DFT results

Formula, Case, Theory, Remark, Workfunction [eV]
Pt3Ga, "(101)-oriented film, thickness of about 9 Å, with substitution of the outermost Pt by Ni", DFT-r2SCAN, doubtful, 4.80